Simulation summary

According to LAK on r2SCAN geometries, an O atom (bonded to 1 In, 1 Ga and 2 Zn; 2.70 Å from the defect) at an O vacancy holding one H (charge +1; as H on metal; the missing O was bonded to 1 In and 2 Zn; nearest metals Zn at 2.0 Å, In at 2.1 Å, Zn at 2.3 Å, Ga at 2.8 Å and Ga at 3.0 Å) in amorphous form of InGaZnO₄ (remark: such values missed their lab check; a learned potential made the glass) has a ¹⁷O C_Q of -2.75 MHz.